Computed values

r²SCAN predicts that tetragonal Nd3SmPa4O16 (space group P-4m2) has a modulus of rigidity of 75 GPa and a Young's modulus (Y) of 200 GPa.
r2SCAN+rVV10 gives Mg4N2S (space group Fd-3m) a modulus of rigidity of 51 GPa and a Young's modulus (Y) of 131 GPa.
r²SCAN gives tetragonal Zr2MnGe2 (space group P4/mbm) a modulus of rigidity of 75 GPa and a Young's modulus (Y) of 186 GPa.
r2SCAN+rVV10 predicts that Ti3Cd2B4 (space group P-3m1) has a modulus of rigidity of 87 GPa and a Young's modulus (Y) of 219 GPa.
r²SCAN predicts that cubic ZrTiCo4 (space group F-43m) has a modulus of rigidity of 76 GPa and a Young's modulus (Y) of 197 GPa.
r²SCAN gives orthorhombic dicalcium ruthenate (space group Pbca) a modulus of rigidity of 51 GPa and a Young's modulus (Y) of 135 GPa.
r2SCAN+rVV10 predicts that triclinic Ca3Pr22C8Br40 (space group P-1) has a modulus of rigidity of 14 GPa and a Young's modulus (Y) of 36 GPa.
r²SCAN predicts that tetragonal CaY2HfCON2 (space group P4/nmm) has a modulus of rigidity of 126 GPa and a Young's modulus (Y) of 301 GPa.
r²SCAN predicts that Ba4Al6O12(O2) (space group Cmc21) has a modulus of rigidity of 36 GPa and a Young's modulus (Y) of 93 GPa.
r2SCAN+rVV10 gives triclinic Li2Mo3Se3S (space group P1) a modulus of rigidity of 28 GPa and a Young's modulus (Y) of 73 GPa.
r²SCAN predicts that tetragonal RbBaTa2Nb3O9 (space group P4mm) has a modulus of rigidity of 122 GPa and a Young's modulus (Y) of 303 GPa.
r²SCAN gives trigonal SmTa26C27 (space group P-3m1) a modulus of rigidity of 222 GPa and a Young's modulus (Y) of 544 GPa.